Computed values

Formula	Space group	System	experiment	Method	Remark	Result
ordered InP0.75As0.25	P3m1	+2.4% uniaxial strain along [0001], other dimensions held	-	PBEsol	without LO-TO splitting	highest phonon wavenumber at q = 0 (without LO–TO splitting) 312 1/cm
InSe	C2/m	-3% uniaxial strain along [001]	unstrained InSe (γ (InSe-I)): band gap = 1.27 eV (298 K)	LDA	-	calculated energy gap 0.96 eV
Sc2Mn2Ni3Rh	Fmmm	-	-	PBEsol	-	N(E) within ~0.4 eV of EF 0.570 states/eV per atom; near-EF spin polarization -50.43 %; GH 63.22 GPa; E_VRH 166.2 GPa; largest normal-mode wavenumber at the simulation cell's Brillouin-zone center 298.1 1/cm; maximum spin magnetic moment on a single atom 3.560 μ_B
MgCdTe2	Pmn21	-	-	OFR2	-	ΔEf -0.70 eV/atom
ScCuSn	P63mc	-	-	PET-MAD-S 1.6 (machine-learned potential)	-	ΔEf -0.59 eV/atom
Sc2TiGaC	P4/mmm	-	-	WC	without LO-TO splitting	highest phonon wavenumber at q = 0 (without LO–TO splitting) 621 1/cm
Li5CuO4	C2/m	-1% biaxial strain in the (100) plane	-	mBJ	-	calculated energy gap 2.38 eV
SnIn2S2Te2	R3m	-	-	r²SCAN+rVV10	-	average volume per atom 26.9 Å^3/atom
Al6PAs5	P-4m2	-	-	GFN1-xTB (tight binding)	without LO-TO splitting	highest phonon wavenumber at q = 0 (without LO–TO splitting) 413 1/cm
SrO2	Cmcm	-	-	HSEsol	-	calculated energy gap 4.33 eV
TaNiAs	P63/mmc	-	-	r²SCAN	-	ΔEf -0.29 eV/atom
ZnSnO3	Amm2	-	-	r²SCAN	-	ΔEf -1.46 eV/atom
Ir2RhAl3	Cmmm	+1% biaxial strain in the (001) plane	-	PBEsol+DMFT	-	largest long-lived d-shell local moment in the paramagnetic state 0.074 μ_B; largest equal-time local magnetic moment of any d shell 1.120 μ_B; quasiparticle mass renormalization 1.054
RbCsAg3AuP2	Cm	-	-	r²SCAN	-	average volume per atom 32.3 Å^3/atom
MnRhBi	F-43m	-	-	PBEsol	-	calculated energy gap 0.00 eV
MgCdPtO4	Imma	-	-	r²SCAN+D3(BJ)-ATM	doubtful: it includes the strain energy of another functional's geometry	ΔEf -1.55 eV/atom